First-principles data

rhombohedral LaAlO3 in R-3c; r2SCAN+rVV10; frequency of the highest optical mode at q = 0 neglecting LO–TO splitting 777 cm^-1; phonon frequency ω of the strongest Raman-active mode with 120 < ω < 400 cm⁻¹ 143 cm^-1; Raman scattering efficiency of the strongest peak in the 120–400 cm⁻¹ range 126.7 10⁻⁹ per cm and steradian; total Raman scattering efficiency in the 120–400 cm⁻¹ range (excluding LO modes) 132.3 10⁻⁹ per cm and steradian; integrated intensity of the strongest Raman peak between 120 and 400 cm⁻¹ relative to the whole spectrum 93 %
SrInAsO in R3m; r²SCAN; calculated EP at the smallest direct gap 7.14 eV; calculated absorption onset offset E_onset − Eg 0.05 eV
Sr2Pd2Zn in Immm; r²SCAN; r2SCAN plasma frequency 4.68 eV; ρ(300 K) for 8 nm × 8 nm wire from r2SCAN 18.2 micro-ohm cm; ρph(77 K) from Ziman's resistivity formula 2.76 micro-ohm cm; r2SCAN relative temperature coefficient of the electron-phonon resistivity, d(ln ρ)/dT, at 300 K 0.35 % per K; τ_Drude (300 K, r2SCAN) 16.5 fs; resistivity ratio of the least conductive to the most conductive direction at the r2SCAN level 1.98
Ge2As2Se3S2 in P-3m1; vdW-DF-cx; volume per atom 21.3 A^3/atom
defect chalcopyrite CdIn2Se4; r2SCAN+rVV10; density ρ 5.46 g cm⁻³; E_compound − E_competing phases -25 meV atom⁻¹; cohesive energy per atom 3.20 eV atom⁻¹; vs observed: density = 5.54 g/cm³ (β)
Pb2InSe2I in P3m1; r2SCAN with spin-orbit coupling; r2SCAN Rashba coefficient αR at the valence band maximum 1.78 eV Å; ΔE_valley (VBM, r2SCAN) 0.000 meV
BeInGaSe4 in I-4; at 0 K, r2SCAN; largest component of the clamped Pockels tensor 3.34 pm/V; maximum clamped electro-optic figure of merit n³r/ε (ε along the field) 5.79 pm/V; maximum clamped electro-optic figure of merit n³r 57.2 pm/V
Rb2(NO2)Br in Cm; r2SCAN+rVV10; density ρ 3.07 g cm⁻³; E_compound − E_competing phases 32 meV atom⁻¹; cohesive energy per atom 3.59 eV atom⁻¹